Co [Fm-3m], neutral Co vacancy, Co-rich by r2SCAN → defect formation energy 1.81 eV; vs lab value: Co (fcc, Fm-3m): vacancy formation energy = 1.25 eV (polycrystal, 833 to 1333 K, inferred from quenched-in internal friction, attribution to single vacancies uncertain, quenching)